Computed values

According to HSE06 on r2SCAN geometries, an In atom (bonded to 6 O; 3.77 Å from the defect) at an O vacancy holding one H (charge +1; as H on metal; the missing O was bonded to 1 In and 3 Ga; nearest metals Ga at 1.6 Å, Ga at 2.3 Å, In at 2.4 Å, Ga at 2.5 Å and Ga at 3.1 Å) in amorphous phase of In-Ga-Zn-O with 1:3:2 cation stoichiometry (remark: such values missed their lab check, which had only other elements; a learned potential made the glass) has a quadrupole coupling C_Q of ¹¹⁵In of 159 MHz.

At the r2SCAN+rVV10 level, one Cu atom on free-standing monolayer InSe with one Se vacancy in the upper face (remark: not checked against measurements; leaving the opening costs more) shows a barrier to pass through the sheet from its deepest site of 1.16 eV.

According to DD-PBE0 on HSE06 geometries, the N–Al complex (N$_\text{Si}$–Al$_\text{Si}$) in diamond cubic Si (Fd$\bar{3}$m, #227) (charge -1, spin 1/2, about Cs symmetry, nucleus: Si with 4 Si at 2.33 to 2.35 Å, 2.33 Å from the atom with the most spin) (remark: the isotropic part lacks core polarization) has an isotropic ²⁹Si hyperfine coupling a of 9.22 MHz and an axial ²⁹Si hyperfine coupling b (A∥ = a + 2b) of -1.12 MHz.

At the r2SCAN level, Ta (Im$\bar{3}$m, #229) (relaxed [100] tensile loading at a fixed hydrostatic pressure of −2 GPa, stress and strain measured from equilibrium at that pressure) shows a distance between the Ta-Ta neighbours that the load stretches most (at 0% tensile strain) of 3.314 Å, a distance between the Ta-Ta neighbours that the load stretches most (at 1% tensile strain) of 3.347 Å, a distance between the Ta-Ta neighbours that the load stretches most (at 2.5% tensile strain) of 3.397 Å, a distance between the Ta-Ta neighbours that the load stretches most (at 5% tensile strain) of 3.480 Å, a distance between the Ta-Ta neighbours that the load stretches most (at 7.5% tensile strain) of 3.563 Å and a distance between the Ta-Ta neighbours that the load stretches most (at 10% tensile strain) of 3.645 Å.